Simulation summary

According to r2SCAN+rVV10 and r2SCAN, tetragonal BaSr3Bi2O (I4mm) has a maximum thickness-shear-mode (TSM) coupling coefficient k² of 6.8 %, a largest effective e_31 of a substrate-clamped film of 0.49 C/m2 and a maximum energy harvesting figure of merit of 1.4 GPa.